Simulation summary

triclinic YBi2ScO6 (P1) by HSE06 hybrid DFT → strong-absorption edge at α = 10 × 10⁴ cm⁻¹ 4.105 eV, optical reflectance for 589 nm light 15.34 %, index of refraction n for 589 nm light 2.288, imaginary part of the refractive index at 589 nm 0.000, index of refraction n for 193 nm light 2.681, imaginary part of the refractive index at 193 nm 1.337
Zr5NiSb3 (P63/mcm), Au substituting for Ni, 1 in 4 by AM05 → electronic density of states near the Fermi level (within about 0.4 eV) 0.663 states/eV per atom
orthorhombic Mo2RhNi (Pmmm) by r²SCAN+rVV10 → electronic density of states near the Fermi level (within about 0.4 eV) 0.767 states/eV per atom
monoclinic ZrVTe4 (P2/m), nanosheet, 2 monolayers by DFT-LDA → net magnetic moment μ 0.21 μB/atom
tetragonal Mg2RhAu (P4/mmm) by DFT (PBEsol) → E_form -0.54 eV/atom
orthorhombic Hf3NbCN2 (Imm2) by DFT (PBEsol) → incompressibility 242 GPa
hexagonal Y3PtPd2Sn3 (P-62m), (10-10)-oriented surface, t_film = 19.3 Å by HSEsol (remark: doubtful: it includes the strain energy of another functional's geometry) → surface energy γ 1.48 J/m^2
Na2ZnSiSe4 (I-4), (100) surface, 16.6 Å film by r2SCAN meta-GGA → electron affinity χ 3.26 eV
rhombohedral CuFeSb (R3m), (11-20)-oriented surface, t_film = 4.1 Å by r2SCAN meta-GGA → electron work function 4.51 eV
trigonal AgPdAl3 (P3m1) by HSE06 hybrid DFT → electronic density of states near the Fermi level (within about 0.4 eV) 0.164 states/eV per atom, mixing enthalpy with respect to P-3m1 Ag2Al3 and P-3m1 Pd2Al3 -45.12 meV per atom
NbWTi2O8 (Pmmm) by PBEsol+DMFT → largest lasting magnetic moment of any d shell in the paramagnetic regime 0.114 μB, max. instantaneous d moment 1.405 μB
tetragonal LaCoIrGe2 (I-4m2), neutral germanium self-interstitial, calculated in a cell of 25 atoms by r2SCAN meta-GGA → maximum host-atom displacement 1.408 Å
tetragonal La2AgCu4Ge3 (P-4m2), neutral vacancy on the germanium sublattice (5-fold site), calculated in a cell of 30 atoms by HSE06 hybrid DFT → electronic density of states near the Fermi level (within about 0.4 eV) 0.314 states/eV per atom
monoclinic In2AlPSb2 (Cm), silicon dopant on an aluminum site (next to 2 P and 2 Sb), 1 out of 6 by r²SCAN+SOC (remark: doubtful: it includes the strain energy of another functional's geometry) → substitution energy E_sub 1.80 eV
cubic uranium antimonide (Pm-3m), bismuth dopant on an antimony site, 1 out of 16 by DFT (PBEsol) → lattice parameter a 3.672 Å, ⟨d⟩ from the doped site to its 8 NNs 3.218 Å, per-atom volume change ΔV/V0 0.478 %
tetragonal lead titanate, rhenium dopant on a lead site, 1 out of 8 by r²SCAN+rVV10 (remark: doubtful: it includes the strain energy of another functional's geometry) → substitution energy E_sub 4.02 eV
tetragonal SrAu2Ag2 (I4/mmm), (100)-oriented surface, t_film = 4.1 Å by DFT (PBEsol) → surface energy γ 0.92 J/m^2
monoclinic Co2SnGe (P2_1/c), (010)-oriented surface, t_film = 9.4 Å by DFT-LDA → electronic density of states near the Fermi level (within about 0.2 eV) 0.749 states/eV per atom
CdHgSeTe (P2), Zn substituting for Hg (next to 2 Se and 2 Te), 1 in 6 by r2SCAN meta-GGA → lattice parameter a 7.534 Å, b lattice parameter 4.422 Å, lattice parameter c 10.13 Å, ⟨d⟩ from the doped site to its 4 NNs 2.612 Å, per-atom volume change ΔV/V0 -1.680 %
CuF3 (C2/m), sheet, 1 layer by HSE06+D3 → largest single-site spin moment (m_max) 1.190 μB
CdTe (Pnma), (001) surface, 15.3 Å film by r2SCAN meta-GGA → electron affinity χ 4.08 eV; vs experiment: CdTe (zinc blende, F-43m): electron affinity = 4.28 eV (300 K)
rhombohedral RuCo2Cu (R3m) by optB88-vdW (remark: doubtful: it includes the strain energy of another functional's geometry) → E_form 0.18 eV/atom
trigonal zirconium molybdate (P-3m1), zinc dopant on a molybdenum site, 25% Zn substitution by r²SCAN+rVV10 → theoretical max. energy gap near EF 1.659 eV, theoretical gap between the highest occupied and lowest unoccupied levels 0.000 eV
Ba3PdSn3 (P-1) by optB88-vdW → electronic density of states near the Fermi level (within about 0.4 eV) 0.598 states/eV per atom